Calculated properties

An N atom (in a molecule with no bond to the surface; bonded to 2 C and Hf; accepting an H bond from N; one of 4 alike) of intact adsorbed Hf(NMe2)4 on NH$_2$/NH-terminated β-Si$_3$N$_4$(0001) with 6.0 NH$_2$ nm⁻² and 6.0 NH nm⁻² (coverage 0.67 per nm²) was studied in PBEsol ΔSCF on r2SCAN+rVV10 geometries (remark: its lab check passed, but had no case like this), where its N 1s BE (vs. E$_{vac}$ of the adsorbate-free surface, one-point calibration to experiment) equals 402.41 eV and its nitrogen 1s core-electron binding energy shift (ΔCEBE) from the same level in the substrate equals 1.86 eV.